Simulation summary

CdSnO3(0 0 1) surface (Pnma, #62), thickness t = 11.0 Å by DFT (PBEsol) -> IP 6.66 eV
Mg5LaY2 (I4/mmm, #139), neutral vacancy on the yttrium sublattice, periodic cell with 40 atoms by DFT (PBEsol) (remark: doubtful: the average over energy may be far from the value at the Fermi level itself, and can even change the other way) -> density of states within about 0.4 eV of the Fermi energy 0.816 states/eV per atom
AcPtI, neutral vacancy on the actinium sublattice in a sheet, periodic cell with 24 atoms by DFT (r2SCAN) -> geometric thickness (center to center of the outermost atoms) 8.377 Å, average nearest-neighbor outward relaxation at the defect site -0.057 Å, greatest distance moved by any host atom 0.359 Å
Sr2IrPt3Al4 (P-4m2, #115), neutral iridium self-interstitial, periodic cell with 30 atoms by DFT (r2SCAN) (remark: doubtful: a label or description may not fit the structure that was computed) -> density of states within about 0.4 eV of the Fermi energy 0.401 states/eV per atom
Na2PbMnCl6 (R3, #146), neutral chlorine self-interstitial, 30-atom simulation cell, with respect to the elemental phases by PET-OMat-S (machine-learned potential) -> defect formation energy -0.15 eV
BeTlBr3(0 0 1) surface (C2/m, #12), thickness t = 10.8 Å by DFT (PBEsol) -> IP 6.55 eV
cubic CdSe (F-43m, #216), zirconium dopant on a cadmium site, substitution level 1/16 by DFT (r2SCAN) -> unit cell dimension a 6.149 Å, mean dopant–neighbour distance over the 4 closest atoms 2.659 Å, lattice volume change on a per-atom basis 0.780 %
Ta5Mn4Fe(1 1 0) surface (P4/mmm, #123), thickness t = 6.4 Å by HISS (remark: doubtful: the cells may be in different spin or electronic states, so their differences needn't come from the stated change) -> magnetic moment per atom 0.79 μ_B/atom